Calculations on a neutral Hf monovacancy (site 4 of 4) in ordered Hf1.25Zr0.25Ti0.5N (P1) (36-atom supercell, elemental reference states) with PET-OMAD-S (machine-learned potential) yield a defect formation energy of 3.70 eV.

With SG4, we obtain for a neutral Pb monovacancy (site 1 of 3) in Pb5SnSe6 (P-3m1) (36-atom supercell, elemental reference states) a defect formation energy of 1.66 eV.

With PET-OMat-S (machine-learned potential), we obtain for a neutral Sn self-interstitial in Ag4GaSn (C2/m) (24-atom supercell, elemental reference states) a defect formation energy of 1.01 eV.

With DFT (PBEsol), we obtain for a neutral Sc vacancy (site 2 of 2) in LiSc2TaO6 (R3) (70-atom cell, from the pure elements) (remark: doubtful) a defect formation energy of 13.91 eV.

Calculations on a neutral P monovacancy (site 2 of 2) in Al4NP2As (Cm) (32-atom supercell, elemental reference states) with PET-OMat-S (machine-learned potential) yield a defect formation energy of 3.11 eV.

Calculations on a neutral Ru monovacancy (next to 5 Pt and 7 Ru) in Ru5Pt3 (Cmm2) (32-atom cell, Ru-rich growth conditions) with HSE06 hybrid DFT (remark: doubtful: it includes the strain energy of another functional's geometry) yield a defect formation energy of 1.14 eV.

With r2SCAN meta-GGA, we obtain for a neutral Sr monovacancy in SrZn2Al6 (P4/mmm) (36-atom supercell, elemental reference states) a defect formation energy of 2.56 eV.

With MACE-MPA-0 (machine-learned potential), we obtain for a neutral H interstitial in TbFe4Al8 (I4/mmm) (26-atom cell, from the pure elements) a defect formation energy of -0.05 eV.

With DFT (PBEsol), we obtain for a neutral Pt monovacancy in RuPt (P4/mmm) (32-atom cell, Pt-rich growth conditions) a defect formation energy of 2.29 eV.

Calculations on neutral Nb on the Hf site (site 1 of 3) in Hf3NbC2Si2 (P3m1) (32-atom supercell, elemental reference states) with HSE06 hybrid DFT (remark: doubtful: it includes the strain energy of another functional's geometry) yield a defect formation energy of 0.29 eV.

Calculations on a neutral Pd monovacancy (site 3 of 3) in Pt2Pd5Al (Pbam) (32-atom supercell, elemental reference states) with r²SCAN+SOC (remark: doubtful: it includes the strain energy of another functional's geometry) yield a defect formation energy of 1.31 eV.

With r2SCAN meta-GGA, we obtain for a neutral In self-interstitial in Zr2Rh2In (P4/mbm) (30-atom supercell, elemental reference states) (remark: doubtful) a defect formation energy of 2.27 eV.

Calculations on a neutral S monovacancy (site 1 of 3) in KEuSiS4 (P21/m) (28-atom supercell, elemental reference states) with HSE06 hybrid DFT (remark: doubtful: it includes the strain energy of another functional's geometry) yield a defect formation energy of 1.28 eV.

Calculations on a neutral S self-interstitial in ordered Mg0.125Zn0.875S0.125Se0.875 (Cm) (32-atom supercell, elemental reference states) with HSE06 hybrid DFT (remark: doubtful: it includes the strain energy of another functional's geometry) yield a defect formation energy of 2.02 eV.

With MS-B86bl, we obtain for a neutral Al vacancy in Pd3Au2Al (C2/m) (36-atom cell, from the pure elements) (remark: doubtful: it includes the strain energy of another functional's geometry) a defect formation energy of 3.52 eV.

Calculations on a neutral Mg vacancy in Mg3In (P63/mmc) (24-atom cell, In-rich) with DFT-LDA (remark: doubtful: it includes the strain energy of another functional's geometry) yield a defect formation energy of 0.44 eV.

Calculations on a neutral Sn monovacancy in La3SnSb2 (Immm) (30-atom supercell, elemental reference states) with SOGGA (remark: doubtful: it includes the strain energy of another functional's geometry) yield a defect formation energy of 1.33 eV.

Calculations on neutral Ta on the Si site (site 3 of 4) in TaSi2C3 (Cm) (36-atom supercell, elemental reference states) with r2SCAN meta-GGA yield a defect formation energy of 0.49 eV.

Calculations on a neutral Ti monovacancy in HfGa2-type TiAl2 (24-atom cell, Ti-rich growth conditions) with DFT (PBEsol) yield a defect formation energy of 2.17 eV.

Calculations on a neutral Mg-on-Si antisite in Mg2Rh2Si (P4/mbm) (40-atom cell, from the pure elements) with optB88-vdW (remark: doubtful: it includes the strain energy of another functional's geometry) yield a defect formation energy of 1.00 eV.

Calculations on a neutral Co monovacancy in W6IrCo (Pm-3) (32-atom supercell, elemental reference states) with SevenNet-l3i5 (machine-learned potential) yield a defect formation energy of 3.00 eV.

With optB88-vdW, we obtain for a neutral S monovacancy (site 1 of 4) in ordered Hf0.6Zr0.4S1.6Te0.4 (P-3m1) (45-atom supercell, elemental reference states) (remark: doubtful: it includes the strain energy of another functional's geometry) a defect formation energy of 3.98 eV.

Calculations on a neutral Ge monovacancy (next to 1 S, 3 Se and 2 Te) in ordered GeS0.4Se0.4Te0.2 (Cm) (30-atom supercell, elemental reference states) with BLYP (remark: doubtful: it includes the strain energy of another functional's geometry) yield a defect formation energy of -0.23 eV.

Calculations on a neutral Mg monovacancy in Mg2CoAl3 (P63/mmc) (36-atom supercell, elemental reference states) with MACE-MPA-0 (machine-learned potential) yield a defect formation energy of 1.38 eV.